[r2SCAN] Zn2Ge3O8 in C2/m, no. 12, point defect V_{Zn}^{0}, Zn-rich: unrelaxed formation energy E_f = 7.43 eV
[r2SCAN] LaCuOS in P4/nmm, no. 129, point defect V_{Cu}^{0}, Cu-rich: unrelaxed formation energy E_f = 0.33 eV
[r2SCAN] GdCuO2 in P63/mmc, no. 194, point defect V_{Cu}^{0}, Cu-rich: unrelaxed formation energy E_f = 2.30 eV
[r2SCAN] AsPO5 in P212121, no. 19, point defect V_{As}^{0}, As-rich: unrelaxed formation energy E_f = 13.01 eV, change in total magnetic moment = 1 μ_B
[r2SCAN] Zr2Zn in I4/mmm, no. 139, point defect V_{Zn}^{0}, Zn-rich: unrelaxed formation energy E_f = 1.59 eV, change in total magnetic moment = 0.0 μ_B
[r2SCAN] La2Zn6Ge3 in P-62m, neutral Zn vacancy, site 3g at 0.71 0 0.5, Zn-rich: unrelaxed formation energy E_f = 0.72 eV
[r2SCAN] SrY2Si3O10 in P21/m, no. 11, point defect V_{O}^{0}, 4f position, fractional coordinates 0.45, 0.14, 0.18, O-rich chemical potential: unrelaxed formation energy E_f = 6.67 eV, change in total magnetic moment = 0.0 μ_B
[r2SCAN] YSAG (Y3Sc2Al3O12), point defect V_{O}^{0}, O-rich: unrelaxed formation energy E_f = 7.00 eV, change in total magnetic moment = 0.0 μ_B